DFT results

DFT (r2SCAN) gives a native fluorine interstitial (F_i) in CaF2 (Fm-3m, cubic) (energetically preferred configuration in each charge state) (remark: the supercell may bias an open shell's anisotropy; not checked against measurements) a rate of change of formation energy with (001) in-plane biaxial tensile strain at charge 0 of -50 meV/%, a dE_f/dε for uniaxial stress ∥ [110] (ε > 0 in tension, q = 0, min. over orientations) of -30 meV/% and a strain derivative of the defect formation energy for uniaxial stress along [110] (tensile strain positive), charge state 0, maximum over defect orientations of 3 meV/%. hybrid DFT (HSE06) predicts that carbon replacing silicon (C_Si) in β-Si3N4 (energetically preferred configuration in each charge state) (remark: the supercell may bias an open shell's anisotropy; not checked against measurements) has a change in formation energy per unit tensile biaxial strain in the (001) plane for charge state +1 with the Fermi level at the valence band maximum of -67 meV/%, a strain derivative of the defect formation energy for uniaxial stress along [100] (tensile strain positive), charge state +1, EF at the VBM, minimum over defect orientations of -72 meV/% and a max ∂E_form/∂ε for [100] uniaxial stress, tension positive, maximum taken over orientations, charge state q = +1, εF = VBM of 73 meV/%. DD-r²SCAN predicts that platinum replacing hafnium (Pt_Hf) in ordered Hf0.5Zr0.5O2 (Pc, monoclinic) (alloy with ordered site occupancies, energetically preferred defect structure taken separately for each charge) (remark: the supercell may bias an open shell's anisotropy; not checked against measurements) has a change in formation energy per unit tensile biaxial strain in the (001) plane for charge state +1 with the Fermi level at the valence band maximum of -41 meV/% and a linear coefficient of E_f(ε) for uniaxial stress in the [100] direction, ε > 0 in tension, charge state +1, εF at the VBM of -84 meV/%. DD-r²SCAN predicts that interstitial nitrogen (N_i) in bixbyite In2O3 (energetically preferred configuration in each charge state) (remark: the supercell may bias an open shell's anisotropy; not checked against measurements) has a (dE_f/dε_∥)_min over orientations, (001) biaxial strain, tension positive, q = +2, EF = E_VBM of -237 meV/%, a max. slope of formation energy vs. (001) biaxial tensile strain across orientational variants of the defect, q = +2, EF = VBM of -37 meV/%, a strain derivative of the defect formation energy for uniaxial stress along [110] (tensile strain positive), charge state +2, EF at the VBM, minimum over defect orientations of -92 meV/% and a max ∂E_form/∂ε for [110] uniaxial stress, tension positive, maximum taken over orientations, charge state q = +2, εF = VBM of 17 meV/%. hybrid DFT (HSE06) predicts that vanadium replacing silicon in alpha-quartz SiO2 (P3221, trigonal) (energetically preferred configuration in each charge state) (remark: the supercell may bias an open shell's anisotropy; not checked against measurements) has a change in formation energy per unit tensile biaxial strain in the (001) plane for charge state -1 with the Fermi level at the valence band maximum of -68 meV/%, a strain derivative of the defect formation energy for uniaxial stress along [100] (tensile strain positive), charge state -1, EF at the VBM, minimum over defect orientations of -47 meV/% and a max ∂E_form/∂ε for [100] uniaxial stress, tension positive, maximum taken over orientations, charge state q = -1, εF = VBM of -3 meV/%. hybrid DFT (HSE06) predicts that Cr on Ti's site in anatase TiO2 (I41/amd) (in its lowest form at each charge) (remark: the supercell may bias an open shell's anisotropy; not checked against measurements) has a change in formation energy per unit tensile biaxial strain in the (001) plane for charge state +1 with the Fermi level at the valence band maximum of 49 meV/%, a strain derivative of the defect formation energy for uniaxial stress along [100] (tensile strain positive), charge state +1, EF at the VBM, minimum over defect orientations of -4 meV/% and a max ∂E_form/∂ε for [100] uniaxial stress, tension positive, maximum taken over orientations, charge state q = +1, εF = VBM of 43 meV/%. HSEsol predicts that F on O's site in monoclinic ZrO2 (P21/c) (in its lowest form at each charge) (remark: the supercell may bias an open shell's anisotropy; not checked against measurements) has a rate of change of formation energy with (001) in-plane biaxial tensile strain at charge 0 of -23 meV/% and a strain derivative of the defect formation energy under uniaxial tension along [100], charge state 0 of -27 meV/%. DD-r²SCAN gives an oxygen vacancy (V_O) in corundum (Al2O3) (energetically preferred configuration in each charge state) (remark: the supercell may bias an open shell's anisotropy; not checked against measurements) a change in formation energy per unit tensile biaxial strain in the (001) plane for charge state +1 with the Fermi level at the valence band maximum of 63 meV/%, a strain derivative of the defect formation energy for uniaxial stress along [100] (tensile strain positive), charge state +1, EF at the VBM, minimum over defect orientations of 9 meV/% and a max ∂E_form/∂ε for [100] uniaxial stress, tension positive, maximum taken over orientations, charge state q = +1, εF = VBM of 29 meV/%.